Computed values

Q: What does ωB97M-V/C-PCM//B3LYP-D4 give for the aqueous cleavage of the Si-O bond of Si(OSiH3)2(CH3)-OSiH3 (a cluster model of a low-k organosilicate) by acetic acid (with 3 extra explicit water molecules and 1 M etchant, via an associative route other than the lowest route identified) (remark: this method missed its lab check)?
A: The activation free energy at 25 °C (largest rise from the reactants or any earlier minimum) is 116.8 kJ mol⁻¹.

Task: estimate the r2SCAN result for germanium (space group Fd-3m) substitutionally doped with indium to 6.8×10²⁰ atoms/cm³ (1.56 atomic percent) (periodic charge-neutral doping, pristine r2SCAN lattice constants, SOC not included, using the L-valley conduction band edge) (remark: the same calculation in HSE06 missed its lab check).
Answer: absorption-edge blueshift of the pristine host in the rigid-band approximation (RBA) at equivalent hole doping 0.637 eV, optical mass m_opt of the pristine host in the rigid-band approximation (RBA) at equivalent hole doping 0.287 mₑ and unscreened plasma energy Ep for an equal density of holes in the frozen band structure of the undoped crystal 1.81 eV

Task: estimate the PBEsol result for TiO2 (anatase, 12 f.u.) with 2 of the Ti sites occupied by B and 1 of the O sites vacant (lowest in energy of the arrangements tried, cell shape and volume relaxed, space group P1, parent anatase cell axes with a ≤ b) (remark: not checked against measurements; an anion lies between two sites, so this means little; the cell is polar, so this may be a frozen ferroelectric's response; includes local shifts around the defects).
Answer: ionic polarisation using formal charges 27.0 μC/cm²

Q: What does transition-state theory on PBE0-D3(BJ) give for the gas-phase reaction Sn(tBu)(NMe2)3 + NH3 → Sn(tBu)(NH2)(NMe2)2 + HNMe2 (remark: not checked against measurements; the barrier from the reactants' complex may be much higher)?
A: The common logarithm of the pseudo-unimolecular rate constant in s⁻¹ at 200 °C with the co-reactant at 100 Pa is -2.4, the common logarithm of the pseudo-unimolecular rate constant in s⁻¹ at 300 °C with the co-reactant at 100 Pa is -1.6 and the common logarithm of the pseudo-unimolecular rate constant in s⁻¹ at 400 °C with the co-reactant at 100 Pa is -1.0.

Q: What does rev-vdW-DF2 give for CHCHCCCH* dissociation to CHCHCCC* + H* on the NiSi(111) surface exposing both Ni and Si?
A: The TS C···H distance (bond cleavage) is 1.49 Å, the ν_imag of the transition state (magnitude, slab frozen) is 1270 cm^-1, the net Bader charge of the adsorbate at the transition state is -3.03 e and the zero-point energy correction to the forward activation energy is -0.15 eV.

Task: estimate the rev-vdW-DF2 result for the band of the Ge-H stretch of GeH bonded to two Ge and Si (one mode per cell) at the reacting site before the step Si-H* + Hf(NMe2)4 → Si-Hf(NMe2)3* + HNMe2 on Si0.5Ge0.5(100)-(2×1), with one H on each dimer atom (1.2 nm² cell) (remark: not checked against measurements; one random arrangement of the alloy).
Answer: surface-normal component of the infrared intensity per cell 18 km/mol

Task: estimate the harmonic transition-state theory on rev-vdW-DF2 result for Ti(CH3C(CH2)CH3)Cl3* → TiCl3* + CH3C(CH2)CH3* on the Al-terminated Al3Ti(110) surface (remark: this method missed its lab check on barriers; the barrier may be far too high, as the path may not begin at the reactant's lowest pose).
Answer: log10 of the forward rate coefficient in s⁻¹ at 200 °C 7.3, log10 of the forward rate coefficient in s⁻¹ at 300 °C 8.5, log10 of the forward rate coefficient in s⁻¹ at 400 °C 9.3 and log10 of the reverse rate constant in s⁻¹ at 300 °C, per site at unit coverages 7.5

Q: What does ωB97M-V//ωB97X-D3(BJ) (ωB97X-V for some structures) give for the gas-phase reaction Ru(C6H6) + Si(OH)(NH2)3 → RuH(OSi(NH2)3)(C6H6) (second reactant: a molecular model of a silanol on nitride; surface modeled: silicon nitride) (remark: not checked against measurements)?
A: The reaction enthalpy ΔHr (298 K) is -145.1 kJ mol⁻¹, the reaction free energy ΔG at 100 °C and 1 bar is -75.7 kJ mol⁻¹, the reaction free energy ΔG at 200 °C and 1 bar is -55.9 kJ mol⁻¹, the reaction free energy ΔG at 300 °C and 1 bar is -36.0 kJ mol⁻¹ and the reaction free energy ΔG at 400 °C and 1 bar is -16.1 kJ mol⁻¹.

Q: What does ωB97M-V/C-PCM//B3LYP-D4 give for HF-mediated Si–Sn bond scission in the SiGeSn model cluster Si(OH)3-SnH3 in water (microsolvated by 3 extra waters, 1 mol/L etchant, associative route) (remark: this method missed its lab check; the change with temperature is unreliable)?
A: The log10 of the Eyring rate constant per bond (s⁻¹) at 80 °C and 1 M etchant is 2.3.

Task: estimate the r2SCAN result for a Zn atom (bonded to 4 O at 1.88 to 2.07 Å) in amorphous InZnO_x (In/Zn = 1/2) (defect-free, melt-quenched sample 2) (remark: such values missed their lab check; a learned potential made the glass).
Answer: QCC C_Q for Zn-67 -31.8 MHz and asymmetry parameter of the nuclear quadrupole interaction 0.32

Q: What does ωB97M-V/SMD//B3LYP-D4 with 12 explicit outer waters plus a DLPNO-CCSD(T) correction found without them give for the dissociation of aqueous C5H10NO4⁺ into H⁺ and C5H9NO4 (ligand, in any protonation state: L-glutamate) (remark: the method's mean absolute error on like measurements is 1.0 log units)?
A: The pKa (25 °C) is 1.8.

Task: estimate the rev-vdW-DF2//r2SCAN+rVV10 result for the removal of one surface atom as HfCl4(g) on amorphous HfO2 with 6.7 OH per nm², after adsorbing 6.7 HCl per nm² (1.20 nm² cell) (remark: not checked against measurements; a rebuilt layer, which a real surface needn't reach; an upper bound; one patch of a glass that a learned potential made).
Answer: minimum removal energy over the sites sampled, any ligands coming from the surface 2.59 eV